Calculations on GaInPAs (space group Cm) with GW (G0W0@PBE) yield a computed lowest direct band-gap energy E_dir of 0.723 eV.

Calculations on TaHfSi (space group Amm2) with PBEsol yield a density of states N(E) averaged over approximately E_F ± 0.2 eV of 0.702 states/eV per atom.

With revPBE, we obtain for LuInGa2O6 (space group R3) an average volume per atom of 12 Å³/atom.

Calculations on CdPbTe2 (space group P3m1) with SevenNet-l3i5 (machine-learned potential) yield a formation enthalpy of -0.4 eV per atom.

Calculations on HZO (HfZrO4) (space group Pmmn) (+1% biaxial strain in the (001) plane) with vdW-DF-cx yield an electron effective mass of 0.88 mₑ.

With HSE06@PBE, we obtain for Zn2Cd2S3Se (space group P3m1) (+1% uniaxial strain along [0001]) a computed lowest direct band-gap energy E_dir of 2.131 eV.

With rVV10, we obtain for Ti2CSe2 (space group I4/mmm) a density of states N(E) averaged over approximately E_F ± 0.2 eV of 0.574 states/eV per atom, a Hill-averaged shear modulus G_H of 31.95 GPa, a Hill-averaged Young's modulus of 79.65 GPa, an elastic constant C11 of 217.3 GPa, an elastic constant C12 of 68.85 GPa and an elastic constant C13 of 16.07 GPa.

With MACE-MPA-0 (machine-learned potential), we obtain for Ni4PtMn2Fe (space group P4mm) an elastic constant C44 of 119.8 GPa, a ν_VRH of 0.260, an aggregate compressional wave velocity V_P of 5.087 km/s, a transverse sound velocity v_t of the polycrystalline aggregate of 2.898 km/s and a Debye temperature from elastic constants of 418.2 K.